Calculated properties

DFT (r2SCAN) run on cubic NNb6Zn6 in Fd-3m, cubic finished: average Bader volume of Nb = 16.1 Å3, average Bader volume of Zn = 13.8 Å3, average Bader volume of N = 10.2 Å3
DFT (r2SCAN) run on orthorhombic Si3V12W in Pmmm, orthorhombic finished: average Bader volume of V = 11.3 Å3, average Bader volume of W = 21.2 Å3, average Bader volume of Si = 17.8 Å3